First-principles data

Q: What does rev-vdW-DF2 give for SiN adsorbed on Al/Ni-terminated NiAl(110)?
A: The minimum adsorbate–surface N–Al distance is 1.93 Å, the minimum adsorbate–surface N–Ni distance is 2.01 Å, the minimum adsorbate–surface Si–Ni distance is 2.37 Å, the minimum adsorbate–surface Si–Al distance is 2.65 Å and the adsorbate N–Si bond length is 1.75 Å.

Q: What does vdW-DF2 give for Hf(NMe2)4* on bare Al(111) (coverage 0.91 per nm², intact) (remark: may include a relaxation of the slab itself)?
A: The shortest N-Al bond length between adsorbate and surface is 2.00 Å.

Task: estimate the r²SCAN+rVV10 result for MeNH2 adsorbed on bare α-Al2O3(0001) (coverage 0.73 per nm², intact).
Answer: shortest N-Al bond length between adsorbate and surface 1.96 Å, largest C-N bond length change upon adsorption 0.024 Å, largest C-H bond length change upon adsorption -0.010 Å and largest N-H bond length change upon adsorption 0.005 Å